{"compound": "monoclinic Sc2CuO4", "space_group": "P21/c", "method": "DFT-r2SCAN", "magnetic moment per atom [Bohr magnetons per atom]": 0.00}